DFT results

With hybrid DFT (HSE06), we obtain for a gallium atom occupying a silicon lattice site (site 2 of 3) in Ca2Ir3PtSi4 (calcium iridium platinum silicide) [C222, #21] (1 of 12 replaced) a DOS within ~0.4 eV of E_F of 0.358 states/eV per atom.

With DFT-LDA, we obtain for a (11-20) slab of BaCaCu2Si2 (barium calcium copper silicide) [P-3m1, #164] (film thickness 4.1 Å) an E_vac − E_F of 3.30 eV.

With SOGGA, we obtain for the Sc6Sb5Se(010) surface [C2/m, #12] (film thickness 6.1 Å) (remark: doubtful: it includes the strain energy of another functional's geometry) a surface energy σ of 1.26 J/m^2.

Calculations on the (101) surface of Ag9Cu [P4/mmm] (11.3 Å film) with DFT-LDA (remark: doubtful: it includes the strain energy of another functional's geometry) yield a surface energy σ of 1.39 J/m^2.

With r2SCAN+SOC, we obtain for a neutral titanium vacancy defect (site 3 of 4) in Ti4TaV3Si8 (titanium tantalum vanadium silicide) [Pmm2, #25] (32-atom supercell, referenced to the pure elements) (remark: doubtful: it includes the strain energy of another functional's geometry) a formation energy of 1.93 eV.

With HSE06+D3, we obtain for a sheet of YZnPS [R-3m] (1 layer) an energy of cleavage of 0.22 J/m^2.

Calculations on MnCo2Ni [P4/mmm] with DFT (PBEsol) yield a volume of 10.3 Å³ per atom.

Calculations on a (001) slab of Ru-Ga compound RuGa2 [Fddd, #70] (film thickness 6.5 Å) with DFT-LDA (remark: doubtful: it includes the strain energy of another functional's geometry) yield a surface energy σ of 2.11 J/m^2.

Calculations on a neutral copper vacancy defect in Y-Cu-Ga compound YCu2Ga2 [I4/mmm, #139] (25-atom supercell, referenced to the pure elements) with TM (remark: doubtful: it includes the strain energy of another functional's geometry) yield a formation energy of 0.75 eV.

Calculations on the Sc-Pt-Ni compound Sc4PtNi3 [R-3m, #166] with HSE12s yield a calculated E_g of 0.00 eV.

Measurements on Ni3Al (Pm-3m) find a band gap of 0 eV (Cu3Au type, a metal, no gap). Calculations on gamma′-Ni3Al [Pm-3m] with DFT-LDA yield a calculated E_g of 0.00 eV.

Calculations on NbRbI5Cl [P1, #1] with hybrid DFT (HSE06) (remark: doubtful: it includes the strain energy of another functional's geometry) yield a ΔE_mix vs. R-3 RbNbCl6 and R-3 RbNbI6 of 6.007 meV/atom.

With DFT (r2SCAN), we obtain for ScZnCrO4 (scandium zinc chromium oxide) [Imma, #74] a lattice constant a of 5.929 Å, a lattice parameter b of 6.127 Å and a unit-cell edge length c of 8.501 Å.

Calculations on a tin atom occupying a zirconium lattice site (8-fold site) in Zr3GeO8 [I-42m, #121] (1 of 6 replaced) with GLLB-SC yield a calculated largest gap near E_F of 5.687 eV and a calculated HOMO-LUMO gap of 5.687 eV.

In experiments on bulk CaSiN2 (orthorhombic, Pbca), the optical gap is 4.16 eV (powder, diffuse reflection spectrum). With r2SCAN+D3(BJ)-ATM, we obtain for the calcium silicon nitride(110) surface [I-42d, #122] (film thickness 9.2 Å) a calculated minimum direct energy gap of 3.240 eV.

Calculations on a neutral sulfur vacancy defect (site 1 of 4) in TaNb2MoS8 (tantalum niobium molybdenum sulfide) [Pmm2, #25] (supercell of 24 atoms) with OFR2 (remark: doubtful: the average over energy may be far from the value at the Fermi level itself, and can even change the other way) yield a DOS within ~0.4 eV of E_F of 0.528 states/eV per atom.